DFT results

Mg6Hf2ZrIn3 [C2/m] by OFR2 => N(E) within ~0.4 eV of E_F 0.435 states/eV per atom
ScPt2Cd [Fmmm] by optB86b-vdW => N(E) within ~0.4 eV of E_F 0.370 states/eV per atom
W4Nb [P-1] by BEEF-vdW => N(E) within ~0.4 eV of E_F 0.428 states/eV per atom
CdAl2Se4 [Cccm] by LDA => N(E) within ~0.4 eV of E_F 0.131 states/eV per atom
Y3AgZn2 [P4/mmm] by HSEsol => N(E) within ~0.4 eV of E_F 0.612 states/eV per atom
TiMo3Se2Te6 [P3m1], +1% uniaxial strain along [1-100] by mBEEF => N(E) within ~0.4 eV of E_F 0.235 states/eV per atom
Pd9InSb2 [P-3m1], +6.75% shear strain between [0001] and [1-100] by LDA => N(E) within ~0.4 eV of E_F 0.378 states/eV per atom, strain energy E_s 11.30 meV per atom, shearing stress (τ) 3.267 GPa
Ti4Ta4SiGe3 [Amm2], -1.2% biaxial strain in the (100) plane by HSE06 => N(E) within ~0.4 eV of E_F 0.422 states/eV per atom, strain energy E_s 6.146 meV per atom, average in-plane stress (σ_xx + σ_yy)/2 (tensile > 0) -5.083 GPa
Mo4Ir3Rh [I4/mmm] by HSE06 => N(E) within ~0.4 eV of E_F 0.408 states/eV per atom, Γ-point frequency of the computational cell's topmost phonon branch 215.4 cm⁻¹, MoIr–MoRh mixing energy (P4/mmm endmembers as reference) -3.861 meV per atom
BaNi2Pb2O7 [I4/mmm], on the lattice of BaNi2Sn2O7 by PBEsol => N(E) within ~0.4 eV of E_F 0.286 states/eV per atom, degree of spin polarisation around E_F 8.98 %, maximum local spin moment 1.403 μ_B
IrAlO4 [I4_1md] by LDA => N(E) within ~0.4 eV of E_F 0.304 states/eV per atom
Hf3As4 [I-43d] by LDA => N(E) within ~0.4 eV of E_F 0.221 states/eV per atom